Calculated properties

aluminum tantalate (No. 12) (under biaxial strain of -1.5% in the (001) plane) was studied in PET-MAD-S 1.6+D3(BJ) (machine-learned potential), where its strain energy equals 6.943 meV atom⁻¹ and its average in-plane stress (tensile positive) equals -6.511 GPa.

Within DFT-PBEsol, Ag$_{2}$CoAl (No. 123) is found to have a frequency of the lowest Γ-point optical mode (negative values denote imaginary frequencies) of 93.13 cm-1.